DFT results

[LAK ΔSCF on r2SCAN geometries] amorphous In-Zn mixed oxide with a molar In-to-Zn ratio of 2:1, Zn atom (neighbours O at 1.92, 1.94, 1.96 and 2.09 Å; nearest metal Zn at 2.97 Å; 2.47 Å from the defect) at interstitial H (charge +1; as a hydroxyl; nearest metals Zn at 2.4 Å, Zn at 2.5 Å, Zn at 2.5 Å, In at 2.8 Å and Zn at 2.9 Å) (remark: not checked against measurements; a learned potential made the glass; without the cell's charged background, about 0.2 eV higher per unit of positive charge): Zn 2p binding energy relative to the average for zinc in the defect-free film = 0.25 eV
[PBEsol ΔSCF on r2SCAN+rVV10 geometries] monoclinic ZrO2(-111) hydroxylated to 4.5 bridged OH groups/nm², surface Zr atom (bonded to 6 O; 1.3 Å below the adsorbate-free surface's top heavy atom) beside the adsorbed product of the step O-H* + (O)2Zr(C5H5)(NMe2)* → (O)3Zr(C5H5)* + HNMe2 (earlier: ZrCp(NMe2)3 binds at O-H and loses NMe2 as HNMe2, then the grafted group loses NMe2 as HNMe2 to another O-H), at a coverage of 0.75/nm² (remark: its lab check passed, but had no case like this; its calibration, in a metal, may not carry over; the product may have lower forms; less sure for a transition metal in a compound): Zr 3d5/2 core-level binding energy (CLBE, from the surface's pre-adsorption vacuum level, aligned to one measured peak) = 185.73 eV
[DFT-r2SCAN] amorphous In-Zn mixed oxide with a molar In-to-Zn ratio of 1:1, H atom (neighbours Zn at 1.58 Å (which has 3 O), Zn at 1.88 Å (2 O); nearest O at 2.79 and 2.97 Å) at an O vacancy holding one H (charge -1; as H on metal; the missing O was bonded to 1 In and 2 Zn; nearest metals Zn at 1.8 Å, In at 2.4 Å, Zn at 2.4 Å, In at 3.4 Å and Zn at 3.7 Å) (remark: such values missed their lab check, which had only other elements; a learned potential made the glass; it may ionize in a larger cell; metals trap two of the electrons, and in HSE06 such forms are almost never as stable as charge +1): ²H quadrupole coupling constant C_Q = 0.057 MHz, quadrupolar asymmetry parameter η_Q = 0.52
[HSE06 on r2SCAN geometries] amorphous In-Zn mixed oxide with a molar In-to-Zn ratio of 1:2, Zn atom (with a share of the trapped electrons; neighbours O at 1.99, 2.00 and 2.44 Å; nearest metal Zn at 2.41 Å; 1.46 Å from the defect) at an O vacancy with one H 2.9 Å away (charge -1; as H on metal; the missing O was bonded to 1 In and 3 Zn; the metals nearest to the vacant site are Zn at 1.5 Å, Zn at 1.6 Å, Zn at 1.9 Å, In at 2.7 Å and In at 2.9 Å) (remark: such values missed their lab check; a learned potential made the glass; metals trap two of the electrons, and in HSE06 such forms are almost never as stable as charge +1): zinc-67 quadrupolar coupling C_Q = 31.8 MHz, quadrupolar asymmetry parameter η_Q = 0.72
[DFT-HSE06] diamond cubic Si in Fd-3m, Zn on Si's site next to Zn on Si's site, net spin 1 μB at charge -1 and 0 μB at charge -2 (remark: such barriers missed their lab check, and real ones can be far lower): ΔE_b for electron capture, q = -1 (classical, from potential energy curves along the configuration coordinate) = 0.90 eV, Marcus-theory energy barrier to electron capture, initial charge -1 = 1.36 eV
[DFT-r2SCAN] a-In–Ga–Zn–O with cation ratio In:Ga:Zn = 2:3:1, In atom (bonded to 6 O; 2.03 Å from the defect) at an O vacancy with one H 6.0 Å away (charge -1; as H on metal; the missing O was bonded to 1 In and 2 Ga; the metals nearest to the vacant site are In at 2.0 Å, Zn at 2.3 Å, Ga at 2.5 Å, Ga at 3.0 Å and In at 3.1 Å) (remark: such values missed their lab check, which had only other elements; a learned potential made the glass; it may ionize in a larger cell; metals trap two of the electrons, and in HSE06 such forms are almost never as stable as charge +1): C_Q(¹¹⁵In) = -213 MHz, quadrupolar asymmetry parameter η_Q = 0.44
[rev-vdW-DF2 on r2SCAN+rVV10 geometries] amorphous Zr2Al2O7 network, reaction Zr-O + NH3 → Zr-NH2 + H-O of one molecule with one Zr-O bond, mean of representative bonds, n = 3 (remark: the same calculation in r2SCAN+rVV10 missed its lab check on reaction energies; a learned potential made the glass; the search is unsure in glasses with a metal; at some sites the attacked bond doesn't fully break; at some sites it includes a lasting rearrangement of the glass): reaction energy relative to the gas-phase molecule and the pristine glass (negative = exothermic) = 2.53 eV
[LAK with a full core hole on r2SCAN geometries] amorphous InGaZnO4 (cooled at 270 K/ps), O atom (neighbours Ga at 1.78 Å (which has 4 O), Zn at 1.89 Å (4 O), Zn at 1.96 Å (6 O); 3.32 Å from the defect) at an O vacancy (charge +2; the missing O was bonded to 1 Ga and 2 Zn; nearest metals Ga at 2.0 Å, Ga at 3.0 Å, Zn at 3.0 Å, Zn at 3.0 Å and Ga at 3.1 Å) (remark: such values missed their lab check; a learned potential made the glass; includes a lasting rearrangement of the glass): O K-edge absorption onset shift relative to the same atom without the defect = -0.10 eV, centre-of-gravity shift of the O K-edge absorption spectrum with respect to the same atom in the defect-free cell = 0.15 eV